Calculated properties

HSE06 on r2SCAN geometries run on amorphous In-Ga-Zn oxide (In:Ga:Zn = 2:1:1), In atom (neighbours O at 2.12, 2.16, 2.20 and 2.27 Å; nearest metal Ga at 3.18 Å; 2.02 Å from the defect) with the most spin in its sphere at an O vacancy (charge +1; the missing O was bonded to 2 In and 1 Ga; nearest metals In at 2.0 Å, In at 2.1 Å, Ga at 2.8 Å, Zn at 3.7 Å and Ga at 3.8 Å) (remark: not checked against measurements; a learned potential made the glass; this method's Ga and In couplings were 30 to 70% too small in two measured radicals; the isotropic part lacks core polarization; this form is never the stable one in HSE06) finished: isotropic ¹¹⁵In hyperfine coupling = 4285 MHz, principal ¹¹⁵In hyperfine value (smallest in size) = 4188 MHz, principal ¹¹⁵In hyperfine value (middle in size) = 4193 MHz, principal ¹¹⁵In hyperfine value (largest in size) = 4473 MHz
HSE06 on r2SCAN geometries run on amorphous InGaZnO_x (In/Ga/Zn molar ratio 2/3/1), In atom (neighbours O at 2.07, 2.13, 2.16, 2.29, 2.34, 2.35 and 2.63 Å; nearest metal In at 3.20 Å; 5.88 Å from the defect) at an O vacancy (charge +1; the missing O was bonded to 2 In, 1 Ga and 1 Zn; nearest metals Zn at 1.6 Å, In at 1.9 Å, In at 2.4 Å, Ga at 2.6 Å and Ga at 3.7 Å) (remark: not checked against measurements; a learned potential made the glass; it may ionize in a larger cell; this method's Ga and In couplings were 30 to 70% too small in two measured radicals; the isotropic part lacks core polarization; this form is never the stable one in HSE06) finished: isotropic ¹¹⁵In hyperfine coupling = 69.5 MHz, principal ¹¹⁵In hyperfine value (smallest in size) = 68.3 MHz, principal ¹¹⁵In hyperfine value (middle in size) = 68.4 MHz, principal ¹¹⁵In hyperfine value (largest in size) = 71.7 MHz
HSE06 on r2SCAN geometries run on amorphous InGaZnO4 (cooled at 270 K/ps), In atom (neighbours O at 2.04, 2.09, 2.12 and 2.20 Å; nearest metal Ga at 3.26 Å; 2.16 Å from the defect) with the most spin in its sphere at an O vacancy (charge +1; the missing O was bonded to 2 In and 2 Zn; nearest metals Zn at 1.9 Å, In at 2.2 Å, In at 2.3 Å, Zn at 2.5 Å and Zn at 3.2 Å) (remark: not checked against measurements; a learned potential made the glass; this method's Ga and In couplings were 30 to 70% too small in two measured radicals; the isotropic part lacks core polarization; this form is never the stable one in HSE06) finished: isotropic ¹¹⁵In hyperfine coupling = 1656 MHz, principal ¹¹⁵In hyperfine value (smallest in size) = 1616 MHz, principal ¹¹⁵In hyperfine value (middle in size) = 1619 MHz, principal ¹¹⁵In hyperfine value (largest in size) = 1733 MHz
DFT (r2SCAN) run on amorphous In-Ga-Zn oxide (In:Ga:Zn = 5:1:3), In atom (neighbours O at 2.07, 2.09, 2.12, 2.17 and 2.35 Å; nearest metal Zn at 2.95 Å; 4.14 Å from the defect) at an O vacancy (charge +1; the missing O was bonded to 4 In; nearest metals In at 1.9 Å, In at 2.1 Å, In at 2.1 Å, In at 2.5 Å and Zn at 3.2 Å) (remark: not checked against measurements; a learned potential made the glass; the structure isn't a minimum in HSE06; it may ionize in a larger cell; this method's Ga and In couplings were 30 to 70% too small in two measured radicals; the isotropic part lacks core polarization; this form is never the stable one in HSE06) finished: isotropic ¹¹⁵In hyperfine coupling = 106 MHz, principal ¹¹⁵In hyperfine value (smallest in size) = 104 MHz, principal ¹¹⁵In hyperfine value (middle in size) = 104 MHz, principal ¹¹⁵In hyperfine value (largest in size) = 112 MHz
HSE06 on r2SCAN geometries run on indium zinc oxide (amorphous, 1 In per 5 Zn), In atom (neighbours O at 2.11, 2.12, 2.17, 2.20 and 2.26 Å; nearest metal In at 3.10 Å; 5.67 Å from the defect) at an O vacancy (charge +1; the missing O was bonded to 3 In; nearest metals In at 1.9 Å, In at 2.2 Å, In at 2.9 Å, Zn at 3.1 Å and Zn at 3.2 Å) (remark: not checked against measurements; a learned potential made the glass; it may ionize in a larger cell; this method's Ga and In couplings were 30 to 70% too small in two measured radicals; the isotropic part lacks core polarization; this form is never the stable one in HSE06) finished: isotropic ¹¹⁵In hyperfine coupling = 21.9 MHz, principal ¹¹⁵In hyperfine value (smallest in size) = 21.8 MHz, principal ¹¹⁵In hyperfine value (middle in size) = 21.8 MHz, principal ¹¹⁵In hyperfine value (largest in size) = 22.1 MHz
HSE06 on r2SCAN geometries run on amorphous InGaZnO_x (In/Ga/Zn molar ratio 1/1/2), In atom (neighbours O at 2.13, 2.16, 2.18, 2.18 and 2.23 Å; nearest metal Zn at 2.92 Å; 2.5 Å from the defect) at an O vacancy (charge +1; the missing O was bonded to 2 In and 2 Zn; nearest metals In at 2.0 Å, Zn at 2.0 Å, In at 2.5 Å, Zn at 2.6 Å and Zn at 3.5 Å) (remark: not checked against measurements; a learned potential made the glass; this method's Ga and In couplings were 30 to 70% too small in two measured radicals; the isotropic part lacks core polarization; this form is never the stable one in HSE06) finished: isotropic ¹¹⁵In hyperfine coupling = -20.4 MHz, principal ¹¹⁵In hyperfine value (smallest in size) = -18.2 MHz, principal ¹¹⁵In hyperfine value (middle in size) = -21.2 MHz, principal ¹¹⁵In hyperfine value (largest in size) = -21.8 MHz
HSE06 on r2SCAN geometries run on amorphous InGaZnO_x (In/Ga/Zn molar ratio 1/3/6), In atom (neighbours O at 2.03, 2.06, 2.09 and 2.14 Å; nearest metal Zn at 3.19 Å; 5.13 Å from the defect) at an O vacancy (charge +1; the missing O was bonded to 4 Zn; nearest metals Zn at 1.9 Å, Zn at 2.0 Å, Zn at 2.3 Å, Zn at 2.5 Å and Zn at 2.6 Å) (remark: not checked against measurements; a learned potential made the glass; it may ionize in a larger cell; this method's Ga and In couplings were 30 to 70% too small in two measured radicals; the isotropic part lacks core polarization; this form is never the stable one in HSE06) finished: isotropic ¹¹⁵In hyperfine coupling = 155 MHz, principal ¹¹⁵In hyperfine value (smallest in size) = 153 MHz, principal ¹¹⁵In hyperfine value (middle in size) = 155 MHz, principal ¹¹⁵In hyperfine value (largest in size) = 157 MHz
HSE06 on r2SCAN geometries run on amorphous InGaZnO_x (In/Ga/Zn molar ratio 1/3/2), In atom (neighbours O at 2.04, 2.11, 2.11, 2.18 and 2.20 Å; nearest metal Zn at 2.97 Å; 4.32 Å from the defect) at an O vacancy (charge +1; the missing O was bonded to 1 In, 1 Ga and 2 Zn; nearest metals Ga at 1.6 Å, Zn at 1.9 Å, Zn at 2.3 Å, In at 2.7 Å and Ga at 3.5 Å) (remark: not checked against measurements; a learned potential made the glass; this method's Ga and In couplings were 30 to 70% too small in two measured radicals; the isotropic part lacks core polarization; this form is never the stable one in HSE06) finished: isotropic ¹¹⁵In hyperfine coupling = 55.7 MHz, principal ¹¹⁵In hyperfine value (smallest in size) = 52.4 MHz, principal ¹¹⁵In hyperfine value (middle in size) = 53.2 MHz, principal ¹¹⁵In hyperfine value (largest in size) = 61.6 MHz
HSE06 on r2SCAN geometries run on amorphous InGaZnO_x (In/Ga/Zn molar ratio 2/1/2), In atom (neighbours O at 2.03, 2.03, 2.15 and 2.24 Å; nearest metal Zn at 3.01 Å; 2.07 Å from the defect) at an O vacancy (charge +1; the missing O was bonded to 1 In, 1 Ga and 1 Zn; nearest metals Ga at 1.7 Å, Zn at 2.0 Å, In at 2.1 Å, In at 3.3 Å and Zn at 3.4 Å) (remark: not checked against measurements; a learned potential made the glass; the structure isn't a minimum in HSE06; this method's Ga and In couplings were 30 to 70% too small in two measured radicals; the isotropic part lacks core polarization; this form is never the stable one in HSE06) finished: isotropic ¹¹⁵In hyperfine coupling = 209 MHz, principal ¹¹⁵In hyperfine value (smallest in size) = 174 MHz, principal ¹¹⁵In hyperfine value (middle in size) = 177 MHz, principal ¹¹⁵In hyperfine value (largest in size) = 277 MHz
DFT (r2SCAN) run on indium zinc oxide (amorphous, 1 In per 3 Zn), In atom (neighbours O at 2.08, 2.13 and 2.13 Å; nearest metal Zn at 2.78 Å; 2.13 Å from the defect) with the most spin in its sphere at an O vacancy holding one H (charge 0; as H on metal; the missing O was bonded to 2 In and 2 Zn; nearest metals Zn at 2.0 Å, In at 2.1 Å, In at 2.4 Å, Zn at 3.0 Å and Zn at 3.1 Å) (remark: not checked against measurements; a learned potential made the glass; this method's Ga and In couplings were 30 to 70% too small in two measured radicals; the isotropic part lacks core polarization; this form is never the stable one in HSE06) finished: isotropic ¹¹⁵In hyperfine coupling = 4385 MHz, principal ¹¹⁵In hyperfine value (smallest in size) = 4287 MHz, principal ¹¹⁵In hyperfine value (middle in size) = 4292 MHz, principal ¹¹⁵In hyperfine value (largest in size) = 4576 MHz
LAK on r2SCAN geometries run on indium gallium oxide (amorphous, 1 In per 1 Ga), In atom (neighbours O at 2.05, 2.15, 2.17, 2.21 and 2.21 Å; nearest metal Ga at 2.96 Å; 4.2 Å from the defect) at an O vacancy (charge +1; the missing O was bonded to 2 In and 1 Ga; nearest metals In at 2.0 Å, In at 3.0 Å, Ga at 3.1 Å, Ga at 3.2 Å and Ga at 3.3 Å) (remark: not checked against measurements; a learned potential made the glass; the isotropic part lacks core polarization; this form is never the stable one in HSE06) finished: isotropic ¹¹⁵In hyperfine coupling = 58.4 MHz, principal ¹¹⁵In hyperfine value (smallest in size) = 56.6 MHz, principal ¹¹⁵In hyperfine value (middle in size) = 56.7 MHz, principal ¹¹⁵In hyperfine value (largest in size) = 61.8 MHz
LAK on r2SCAN geometries run on indium zinc oxide (amorphous, 2 In per 1 Zn), In atom (neighbours O at 2.05, 2.13, 2.13, 2.13 and 2.20 Å; nearest metal In at 3.24 Å; 4.84 Å from the defect) at an O vacancy (charge +1; the missing O was bonded to 3 In and 1 Zn; nearest metals In at 1.8 Å, In at 2.2 Å, Zn at 2.2 Å, In at 2.8 Å and In at 3.6 Å) (remark: not checked against measurements; a learned potential made the glass; it may ionize in a larger cell; the isotropic part lacks core polarization; this form is never the stable one in HSE06) finished: isotropic ¹¹⁵In hyperfine coupling = 84.0 MHz, principal ¹¹⁵In hyperfine value (smallest in size) = 81.0 MHz, principal ¹¹⁵In hyperfine value (middle in size) = 82.0 MHz, principal ¹¹⁵In hyperfine value (largest in size) = 89.0 MHz
HSE06 on r2SCAN geometries run on amorphous In2O3, In atom (neighbours O at 2.05, 2.13, 2.13, 2.28 and 2.28 Å; nearest metal In at 3.21 Å; 5.41 Å from the defect) at an O vacancy (charge +1; the missing O was bonded to 3 In; nearest metals In at 1.9 Å, In at 2.0 Å, In at 2.9 Å, In at 3.6 Å and In at 3.7 Å) (remark: not checked against measurements; a learned potential made the glass; it may ionize in a larger cell; this method's Ga and In couplings were 30 to 70% too small in two measured radicals; the isotropic part lacks core polarization; this form is never the stable one in HSE06) finished: isotropic ¹¹⁵In hyperfine coupling = 73.5 MHz, principal ¹¹⁵In hyperfine value (smallest in size) = 72.3 MHz, principal ¹¹⁵In hyperfine value (middle in size) = 72.4 MHz, principal ¹¹⁵In hyperfine value (largest in size) = 75.8 MHz
HSE06 on r2SCAN geometries run on amorphous In-Ga-Zn oxide (In:Ga:Zn = 3:2:1), In atom (neighbours O at 2.06, 2.09, 2.19, 2.21 and 2.23 Å; H at 2.01 Å; nearest metal In at 3.13 Å; 2.01 Å from the defect) at interstitial H (charge 0; as H on metal; nearest metals Ga at 1.8 Å, In at 2.0 Å, Zn at 2.4 Å, In at 2.5 Å and Ga at 2.8 Å) (remark: a learned potential made the glass; the structure isn't a minimum in HSE06; this method's Ga and In couplings were 30 to 70% too small in two measured radicals; the isotropic part lacks core polarization; this form is never the stable one in HSE06) finished: isotropic ¹¹⁵In hyperfine coupling = -165 MHz, principal ¹¹⁵In hyperfine value (smallest in size) = -153 MHz, principal ¹¹⁵In hyperfine value (middle in size) = -171 MHz, principal ¹¹⁵In hyperfine value (largest in size) = -172 MHz
LAK on r2SCAN geometries run on amorphous InGaZnO_x (In/Ga/Zn molar ratio 3/1/2), In atom (neighbours O at 2.06, 2.16, 2.19, 2.27, 2.36 and 2.60 Å; nearest metal In at 3.40 Å; 4.03 Å from the defect) at an O vacancy (charge +1; the missing O was bonded to 1 In, 1 Ga and 2 Zn; nearest metals In at 1.8 Å, Zn at 2.2 Å, Zn at 2.6 Å, Ga at 3.0 Å and Ga at 3.6 Å) (remark: not checked against measurements; a learned potential made the glass; the isotropic part lacks core polarization; this form is never the stable one in HSE06) finished: isotropic ¹¹⁵In hyperfine coupling = 36.4 MHz, principal ¹¹⁵In hyperfine value (smallest in size) = 35.8 MHz, principal ¹¹⁵In hyperfine value (middle in size) = 36.2 MHz, principal ¹¹⁵In hyperfine value (largest in size) = 37.2 MHz
HSE06 on r2SCAN geometries run on amorphous InGaZnO_x (In/Ga/Zn molar ratio 4/1/1), In atom (neighbours O at 2.07, 2.17, 2.21 and 2.24 Å; nearest metal Zn at 2.91 Å; 2.64 Å from the defect) with the most spin in its sphere at an O vacancy (charge +1; the missing O was bonded to 3 In and 2 Zn; nearest metals In at 2.4 Å, Zn at 2.4 Å, In at 2.5 Å, Zn at 2.5 Å and In at 2.6 Å) (remark: not checked against measurements; a learned potential made the glass; it may ionize in a larger cell; this method's Ga and In couplings were 30 to 70% too small in two measured radicals; the isotropic part lacks core polarization; this form is never the stable one in HSE06) finished: isotropic ¹¹⁵In hyperfine coupling = 3976 MHz, principal ¹¹⁵In hyperfine value (smallest in size) = 3903 MHz, principal ¹¹⁵In hyperfine value (middle in size) = 3908 MHz, principal ¹¹⁵In hyperfine value (largest in size) = 4118 MHz
HSE06 on r2SCAN geometries run on amorphous In-Ga-Zn oxide (In:Ga:Zn = 2:1:3), In atom (neighbours O at 2.10, 2.13, 2.19, 2.20, 2.27 and 2.37 Å; nearest metal In at 3.06 Å; 5.25 Å from the defect) at an O vacancy (charge +1; the missing O was bonded to 2 In and 1 Zn; nearest metals In at 2.1 Å, In at 2.3 Å, Zn at 2.3 Å, In at 3.0 Å and In at 3.2 Å) (remark: not checked against measurements; a learned potential made the glass; this method's Ga and In couplings were 30 to 70% too small in two measured radicals; the isotropic part lacks core polarization; this form is never the stable one in HSE06) finished: isotropic ¹¹⁵In hyperfine coupling = 91.0 MHz, principal ¹¹⁵In hyperfine value (smallest in size) = 87.0 MHz, principal ¹¹⁵In hyperfine value (middle in size) = 87.0 MHz, principal ¹¹⁵In hyperfine value (largest in size) = 98.0 MHz
LAK on r2SCAN geometries run on indium zinc oxide (amorphous, 5 In per 1 Zn), In atom (neighbours O at 2.10, 2.15, 2.16, 2.26 and 2.50 Å; H at 2.10 Å; nearest metal Zn at 3.22 Å; 2.1 Å from the defect) at an O vacancy holding two H (charge +1; as two H on metals; the missing O was bonded to 4 In and 1 Zn; nearest metals Zn at 1.9 Å, In at 2.4 Å, In at 2.6 Å, In at 2.8 Å and In at 2.8 Å) (remark: a learned potential made the glass; the structure isn't a minimum in HSE06; the isotropic part lacks core polarization; this form is never the stable one in HSE06) finished: isotropic ¹¹⁵In hyperfine coupling = -134 MHz, principal ¹¹⁵In hyperfine value (smallest in size) = -104 MHz, principal ¹¹⁵In hyperfine value (middle in size) = -146 MHz, principal ¹¹⁵In hyperfine value (largest in size) = -153 MHz
HSE06 on r2SCAN geometries run on amorphous InGaZnO_x (In/Ga/Zn molar ratio 1/4/1), In atom (neighbours O at 2.15, 2.17, 2.18, 2.19 and 2.20 Å; nearest metal Ga at 3.06 Å; 4.1 Å from the defect) at an O vacancy (charge +1; the missing O was bonded to 1 In and 2 Ga; nearest metals In at 1.6 Å, Ga at 2.6 Å, Ga at 3.1 Å, Zn at 3.3 Å and Ga at 3.4 Å) (remark: not checked against measurements; a learned potential made the glass; this method's Ga and In couplings were 30 to 70% too small in two measured radicals; the isotropic part lacks core polarization; this form is never the stable one in HSE06) finished: isotropic ¹¹⁵In hyperfine coupling = 109 MHz, principal ¹¹⁵In hyperfine value (smallest in size) = 108 MHz, principal ¹¹⁵In hyperfine value (middle in size) = 109 MHz, principal ¹¹⁵In hyperfine value (largest in size) = 110 MHz
HSE06 on r2SCAN geometries run on amorphous InGaZnO_x (In/Ga/Zn molar ratio 5/1/6), In atom (neighbours O at 2.14, 2.16, 2.16, 2.17 and 2.27 Å; nearest metal Zn at 3.00 Å; 3.46 Å from the defect) at interstitial H (charge 0; as H on metal; nearest metals Zn at 1.8 Å, Zn at 1.8 Å, In at 2.1 Å, Zn at 2.9 Å and In at 3.5 Å) (remark: a learned potential made the glass; the structure isn't a minimum in HSE06; this method's Ga and In couplings were 30 to 70% too small in two measured radicals; the isotropic part lacks core polarization; this form is never the stable one in HSE06) finished: isotropic ¹¹⁵In hyperfine coupling = -43.9 MHz, principal ¹¹⁵In hyperfine value (smallest in size) = -43.6 MHz, principal ¹¹⁵In hyperfine value (middle in size) = -43.8 MHz, principal ¹¹⁵In hyperfine value (largest in size) = -44.3 MHz
LAK on r2SCAN geometries run on amorphous InGaZnO_x (In/Ga/Zn molar ratio 3/1/1), In atom (neighbours O at 2.09, 2.09, 2.10, 2.16 and 2.21 Å; nearest metal Zn at 3.09 Å; 4.26 Å from the defect) at an O vacancy holding one H (charge 0; as H on metal; the missing O was bonded to 2 In, 1 Ga and 1 Zn; nearest metals In at 2.0 Å, In at 2.1 Å, In at 2.5 Å, Zn at 2.6 Å and Ga at 3.2 Å) (remark: not checked against measurements; a learned potential made the glass; the isotropic part lacks core polarization; this form is never the stable one in HSE06) finished: isotropic ¹¹⁵In hyperfine coupling = 33.8 MHz, principal ¹¹⁵In hyperfine value (smallest in size) = 32.1 MHz, principal ¹¹⁵In hyperfine value (middle in size) = 32.5 MHz, principal ¹¹⁵In hyperfine value (largest in size) = 36.8 MHz
DFT (r2SCAN) run on amorphous In-Ga oxide (In:Ga = 1:5), In atom (neighbours O at 2.06, 2.11, 2.15, 2.17 and 2.29 Å; nearest metal Ga at 3.15 Å; 2.58 Å from the defect) at an O vacancy (charge +1; the missing O was bonded to 1 In and 2 Ga; nearest metals Ga at 1.5 Å, Ga at 2.5 Å, In at 2.6 Å, In at 3.4 Å and Ga at 3.6 Å) (remark: not checked against measurements; a learned potential made the glass; this method's Ga and In couplings were 30 to 70% too small in two measured radicals; the isotropic part lacks core polarization; this form is never the stable one in HSE06) finished: isotropic ¹¹⁵In hyperfine coupling = 145 MHz, principal ¹¹⁵In hyperfine value (smallest in size) = 140 MHz, principal ¹¹⁵In hyperfine value (middle in size) = 141 MHz, principal ¹¹⁵In hyperfine value (largest in size) = 154 MHz
DFT (r2SCAN) run on amorphous InGaZnO_x (In/Ga/Zn molar ratio 4/2/3), metal with the most spin at an O vacancy (charge +1) (remark: not checked against measurements; a learned potential made the glass; this method's Ga and In couplings were 30 to 70% too small in two measured radicals; the isotropic part lacks core polarization; such forms are almost never the stable ones; most sites may ionize in a larger cell) finished: isotropic ¹¹⁵In hyperfine coupling (mean over 10 sites where that is In) = 2790 MHz, isotropic ¹¹⁵In hyperfine coupling (lowest of 10 sites where that is In) = 1246 MHz, isotropic ¹¹⁵In hyperfine coupling (highest of 10 sites where that is In) = 5529 MHz, scatter (1σ) of the isotropic ¹¹⁵In hyperfine coupling (over 10 sites where that is In) = 1170 MHz